Calculated properties

r2SCAN+rVV10 gives USr2Na2Se6 (#12) an electron DOS effective mass of 32 m_0, a 300 K effective density of conduction-band states NC of 4.6e+21 cm^-3, a gap to the next-higher conduction band of 0.26 eV, an effective mass of holes of 1.6 m_0, a density of states effective mass of holes of 3.3 m_0 and a NV (300 K) of 1.5e+20 cm^-3.
r2SCAN+rVV10 predicts that PtTl2I5 (#69) has an electric field gradient (EFG) Vzz at thallium nuclei of -14.6 ×10²¹ V/m² and an asymmetry parameter of the electric field gradient at Tl of 0.44.
r2SCAN+rVV10 predicts that Cs2Se4S (#2) has a mean atoms-in-molecules (AIM) charge on Cs of 0.80 e, a mean atoms-in-molecules (AIM) charge on Se of -0.30 e and a mean atoms-in-molecules (AIM) charge on S of -0.39 e.
r²SCAN gives Zn3CoZr4 (#123) a G of 50.5 GPa, a Young's modulus of elasticity of 133 GPa, a ν of 0.31, a density ρ of 7.18 g/cc, a bulk modulus B of 118 GPa and a universal elastic anisotropy index of 0.83.